DFT results

r2SCAN+U predicts that BaCaV₂O₇ (Pnma) has a total magnetic moment per atom of 0.00 Bohr magnetons per atom.